Computed values

Q: What does DFT (r2SCAN) give for an O vacancy with one H 2.9 Å away (charge 0; as H on metal; the missing O was bonded to 3 In and 1 Zn; the metals nearest to the vacant site are In at 2.1 Å, In at 2.2 Å, Zn at 2.3 Å, In at 2.3 Å and In at 3.6 Å) in amorphous In-Ga-Zn oxide (In:Ga:Zn = 4:1:1) (remark: not checked against measurements; a learned potential made the glass; it may ionize in a larger cell; this form is never the stable one in HSE06)?
A: The standard deviation of the whole ESR pattern from In, Ga and H hyperfine splittings is 291.6 mT, the standard deviation of the whole ESR pattern from In, Ga and H hyperfine splittings (without the nucleus that adds most) is 58.1 mT and the participation ratio of the spin (as a share of a cell of about 170 atoms) is 0.084.

Q: What does LAK on r2SCAN geometries give for an O vacancy holding one H (charge 0; as H on metal; the missing O was bonded to 2 In and 2 Zn; nearest metals Zn at 1.7 Å, Zn at 1.8 Å, Ga at 2.7 Å, In at 2.7 Å and Ga at 3.3 Å) in amorphous InGaZnO₄ cooled from the melt at 270 K/ps (remark: not checked against measurements; a learned potential made the glass; it may ionize in a larger cell; this form is never the stable one in HSE06)?
A: The standard deviation of the whole ESR pattern from In, Ga and H hyperfine splittings is 722.2 mT, the standard deviation of the whole ESR pattern from In, Ga and H hyperfine splittings (without the nucleus that adds most) is 14.9 mT and the participation ratio of the spin (as a share of a cell of about 170 atoms) is 0.032.

Q: What does HSE06 on r2SCAN geometries give for an O vacancy holding one H (charge 0; as H on metal; the missing O was bonded to 1 In, 1 Ga and 1 Zn; nearest metals Ga at 2.1 Å, Zn at 2.2 Å, In at 2.5 Å, Zn at 3.0 Å and Zn at 3.5 Å) in amorphous oxide with a metal composition of In:Ga:Zn = 4:2:3 (remark: not checked against measurements; a learned potential made the glass; it may ionize in a larger cell; this form is never the stable one in HSE06)?
A: The standard deviation of the whole ESR pattern from In, Ga and H hyperfine splittings is 116.2 mT, the standard deviation of the whole ESR pattern from In, Ga and H hyperfine splittings (without the nucleus that adds most) is 21.5 mT and the participation ratio of the spin (as a share of a cell of about 170 atoms) is 0.025.